Simulation summary

Cu2InRhSc4 (R-3m, #166), +4.5% shear strain between [0001] and [1-100] by DFT (PBEsol) -> theoretical Eg 0.00 eV
BiFe2O6Sc (R3, #146), spins alternating (0001) planes by DFT (PBEsol) -> net magnetization 0.00 Bohr magnetons per atom
CoFeNi2 (I4/mmm, #139), -2.4% biaxial strain in the (001) plane by PET-OMat-S (machine-learned potential) -> V/N 10.7 Å³/atom
Pd4Sb4Zr3 (I-42m, #121) by PET-MAD-S 1.6 (machine-learned potential) -> B0 101 GPa
xenon(II) fluoride (XeF2) (I4/mmm, #139), +1.5% uniaxial strain along [001], other dimensions held by HSE06+D3 -> electron effective mass m* 1.54 m_0
PbSnTi4 (P-6m2, #187) by r2SCAN meta-GGA -> crystallographic density Dx 7.699 g/cm^3, ⟨dNN⟩ 2.765 Å, a-axis length 4.771 Å, unit-cell edge length c 5.660 Å, mean Pb-site bond distance (CN = 11) 2.961 Å
Ge2Ni3Pd (P4mm, #99) by DFT-LDA -> DOS within ~0.2 eV of EF 0.195 states/eV per atom
Br3HSi (P63, #173), at 8 GPa by HSE06+D3 (remark: without LO-TO splitting) -> highest-frequency Γ mode without LO–TO splitting 2396 1/cm
Cu4Pt3 (R3m, #160), +2% biaxial strain in the (0001) plane by DFT (PBEsol) -> DOS within ~0.2 eV of EF 0.549 states/eV per atom, E(ε) − E(0) 12.21 meV atom⁻¹, avg. in-plane stress (+ = tension) 7.015 GPa
Cl2F3ISi (Cmce, #64) by r²SCAN+D3(BJ) -> V/N 22.5 Å³/atom
carbon dioxide (CO2) (P42/mnm, #136) by GLLB-SC (remark: doubtful) -> hole effective mass (harmonic mean over directions) 3.074 m_0
Cu3Ga2Sn (Amm2, #38) by r2SCAN meta-GGA -> V/N 15.5 Å³/atom
Al2S2Se3 (Cm, #8), +1% uniaxial strain along [010] by DFT (PBEsol) (remark: doubtful: two programs disagree under PBEsol) -> hole effective mass (harmonic mean over directions) 1.565 m_0
AuRh7 (Fm-3m, #225) by r²SCAN+D3(BJ)-ATM+SOC -> ΔHf 0.10 eV per atom
CsK2InBr4 (I4/mmm), at 1 GPa by DFT-LDA -> hole effective mass (harmonic mean over directions) 0.441 m_0
VFe8 (I4/mmm), +0.75% biaxial strain in the (001) plane by PBEsol+DMFT -> long-time d-shell moment in the paramagnet (maximum over sites) 1.687 μ_B, highest instantaneous on-site magnetic moment of the d electrons 2.294 μ_B
La2MgO6Si (R-3, #148) by r2SCAN meta-GGA -> electron effective mass m* 0.86 m_0
Ni5Si (Cmmm, #65), no spin by DFT (PBEsol) -> DOS within ~0.4 eV of EF 1.212 states/eV per atom, energy with respect to the ferromagnetically initialized state 0.19 meV per Ni atom
Fe2HfO6Sr (P-6m2, #187) by rMS-RPBEl -> net magnetization 0.98 Bohr magnetons per atom
C3Ge3PbTa5 (P3m1, #156) by r2SCAN meta-GGA -> V/N 18.3 Å³/atom
AlCo2Mn (Fm-3m, #225) by PET-OMat-S (machine-learned potential) -> speed of sound (longitudinal, polycrystalline) 6.989 km/s, transverse acoustic velocity vT in polycrystalline form 3.860 km/s, θD from elastic constants 567.6 K
Fe2Mg2OTe3 (P-4m2, #115), spins up-down-up-down by DFT (PBEsol) -> net magnetization 0.00 Bohr magnetons per atom
barite-type barium chromate(VI) by r²SCANh -> median of the optical transition energies 7.426 eV
SSe7Sn3Ti (Pm, #6), -2.4% biaxial strain in the (001) plane, other dimensions held by rev-vdW-DF2 -> DOS within ~0.4 eV of EF 0.318 states/eV per atom, E(ε) − E(0) 11.51 meV atom⁻¹, avg. in-plane stress (+ = tension) -3.228 GPa
NTiZr3 (Pm-3m, #221) by r2SCAN meta-GGA -> V/N 18.2 Å³/atom
CoAg2CuSn2 (Immm) by MS-PBEl (remark: not the ground state) -> DOS within ~0.2 eV of EF 0.517 states/eV per atom, spin polarisation in the vicinity of the Fermi level -33.55 %, largest local magnetic moment (spin contribution) 1.389 μ_B
NaNi2Ga (P63/mmc) by PBEsol+DMFT -> theoretical Eg 0.00 eV
N6Sb4Se (Pnnm, #58) by DFT (PBEsol) (remark: doubtful: it relaxed to a cell whose proportions differ from the given one's by over 8%; without LO-TO splitting) -> highest-frequency Γ mode without LO–TO splitting 827 1/cm
Mn2Fe3Pt2Ni3 (P4/mmm) by DFT (PBEsol) (remark: doubtful) -> B0 183 GPa
ilmenite-type zinc metasilicate, +2% biaxial strain in the (10-10) plane by r2SCAN meta-GGA -> E(ε) − E(0) 6.973 meV atom⁻¹, avg. in-plane stress (+ = tension) 6.022 GPa
rutile SnO2 (P42/mnm) by GW (G₀W₀@PBEsol) -> theoretical Eg 2.68 eV; vs experiment: band gap 3.6 eV (bulk)
potassium antimony hexafluoride (KSbF6) (R-3, #148) by BLYP+U -> theoretical minimum direct energy gap 4.498 eV